First-principles data

crystal & symmetry & system & functional & remark & result \\
\hline
an adlayer of EtCp on Al/Ir-terminated IrAl(110) & - & 1.02 nm² cell & rev-vdW-DF2 & - & work function for an areal density of 3.9 adsorbates per nm² 3.59 eV; adsorbate Bader charge, averaged over the adlayer, at 3.9 adsorbates/nm² -0.48 e \\
F-covered Mo₅Si₃(110) surface with Si termination (atomic F adlayer) & - & 1.01 nm² cell & rev-vdW-DF2 & the surface itself rearranges; at best metastable in rev-vdW-DF2; may be far too high, as forms that rebuild the surface were set aside & work function for an areal density of 17.9 adsorbates per nm² 6.80 eV; adsorbate Bader charge, averaged over the adlayer, at 17.9 adsorbates/nm² -0.80 e \\
NH₃ overlayer on CoSi₂(110) with both Co and Si exposed & - & 1.21 nm² cell & rev-vdW-DF2 & at best metastable in rev-vdW-DF2; the program warned about an electronic state & work function for an areal density of 6.6 adsorbates per nm² 2.44 eV; adsorbate Bader charge, averaged over the adlayer, at 6.6 adsorbates/nm² -0.08 e \\
tetragonal MoSi₂ & I4/mmm & free-standing 0.56 nm diameter [100] nanowire, 6 atoms per repeat, as Mo2Si4 & r2SCAN meta-GGA & this method missed its lab check on elements' work functions; partly reconstructed from the ideal cut; counted from a Fermi level inside its gap & work function 4.28 eV \\
an adlayer of CH3C on Si-terminated tetragonal WSi2(112) & - & 1.24 nm² cell & rev-vdW-DF2 & the surface itself rearranges & work function for an areal density of 8.8 adsorbates per nm² 3.76 eV; adsorbate Bader charge, averaged over the adlayer, at 8.8 adsorbates/nm² -1.68 e \\
hexagonal Co & P6₃/mmc & free-standing 1.27 nm diameter [2-1-10] nanowire, 30 atoms per repeat & RPBE on rescaled PBEsol geometries & this method missed its lab check on elements' work functions & work function 4.41 eV \\
coherently strained Fe on Pd(100) & - & 2 monolayers & r2SCAN+rVV10 & the slab's magnetism may be an artefact & work function Φ 4.03 eV; minimum first-layer–substrate Pd distance 2.60 Å; first-layer Bader charge per atom 0.30 e; absolute value of the Hirshfeld-projected spin moment per atom, top layer 3.21 μ_B; surface-layer d-band centre with respect to the Fermi level -1.54 eV \\
C₆H₆ on Ru(101̄5) & - & 1.69 nm² cell & rev-vdW-DF2 & a forced packing, past saturation & work function for an areal density of 3.0 adsorbates per nm² 3.54 eV; adsorbate Bader charge, averaged over the adlayer, at 3.0 adsorbates/nm² -0.47 e \\
overlayer of CO on Si-terminated TiSi(210) (b < c < a setting) & - & 0.97 nm² cell & rev-vdW-DF2 & - & work function for an areal density of 10.3 adsorbates per nm² 6.02 eV; adsorbate Bader charge, averaged over the adlayer, at 10.3 adsorbates/nm² -0.33 e; work function for an areal density of 13.3 adsorbates per nm² 6.21 eV; adsorbate Bader charge, averaged over the adlayer, at 13.3 adsorbates/nm² -0.37 e \\
an adlayer of BH on Cu(111) & - & 0.9 nm² cell & rev-vdW-DF2 & at best metastable in rev-vdW-DF2 & work function for an areal density of 17.7 adsorbates per nm² 5.30 eV; adsorbate Bader charge, averaged over the adlayer, at 17.7 adsorbates/nm² -0.08 e; work function for an areal density of 22.2 adsorbates per nm² 5.08 eV; adsorbate Bader charge, averaged over the adlayer, at 22.2 adsorbates/nm² -0.06 e \\
an adlayer of Me-amd on Al/Ni-terminated NiAl(110) & - & 0.94 nm² cell, Me-amd: N,N'-dimethylacetamidinate & rev-vdW-DF2 & - & work function for an areal density of 1.1 adsorbates per nm² 3.58 eV; adsorbate Bader charge, averaged over the adlayer, at 1.1 adsorbates/nm² -0.90 e; work function for an areal density of 2.1 adsorbates per nm² 2.89 eV; adsorbate Bader charge, averaged over the adlayer, at 2.1 adsorbates/nm² -0.94 e; work function for an areal density of 3.2 adsorbates per nm² 2.52 eV; adsorbate Bader charge, averaged over the adlayer, at 3.2 adsorbates/nm² -0.89 e \\
an adlayer of atomic I on Co/Si-terminated CoSi(100) & - & 1.17 nm² cell & rev-vdW-DF2 & - & work function for an areal density of 3.4 adsorbates per nm² 5.18 eV; adsorbate Bader charge, averaged over the adlayer, at 3.4 adsorbates/nm² -0.29 e; work function for an areal density of 4.3 adsorbates per nm² 5.22 eV; adsorbate Bader charge, averaged over the adlayer, at 4.3 adsorbates/nm² -0.28 e; work function for an areal density of 5.1 adsorbates per nm² 5.25 eV; adsorbate Bader charge, averaged over the adlayer, at 5.1 adsorbates/nm² -0.27 e \\